Calculated properties

Q: What does Boltzmann equation in r²SCAN+U give for BaCu2O2 (I41/amd)?
A: The relative contribution of phonon coherences to the lattice thermal conductivity at 300 K (BTE, r2SCAN+U) is 10.89 %, the lattice thermal conductivity anisotropy κ_max/κ_min at 300 K (r2SCAN+U, BTE) is 1.30, the lowest directional κL at 300 K (r2SCAN+U, phonon BTE) is 2.23 W/(m K), the mean relative phonon linewidth at 300 K (BTE, r2SCAN+U) is 4.30 % and the κl,avg at T = 300 K from r²SCAN+U is 2.70 W/(m K).